InGaZnO₄ in a low-density amorphous state at 4.75 g/cm³, O atom (bonded to 3 In and 1 Zn; 3.91 Å from the defect) at an O vacancy (charge +2; the missing O was bonded to 1 In, 1 Ga and 2 Zn; nearest metals Zn at 1.9 Å, Ga at 2.2 Å, In at 2.6 Å, Zn at 2.7 Å and Zn at 3.0 Å)
functional: r2SCAN meta-GGA
remark: such values missed their lab check; a learned potential made the glass; includes a lasting rearrangement of the glass
oxygen-17 quadrupolar coupling C_Q: 2.73 MHz
asymmetry parameter η of the electric field gradient tensor: 0.37

amorphous oxide of In and Ga in the atomic ratio 2:1, O atom (bonded to 1 In and 3 Ga; 2.87 Å from the defect) at an O vacancy (charge 0; the missing O was bonded to 1 In and 2 Ga; nearest metals Ga at 1.7 Å, Ga at 2.0 Å, In at 2.4 Å, In at 2.9 Å and Ga at 3.7 Å)
functional: HSE06 on r²SCAN geometries
remark: such values missed their lab check; a learned potential made the glass; it may ionize in a larger cell
oxygen-17 quadrupolar coupling C_Q: 2.23 MHz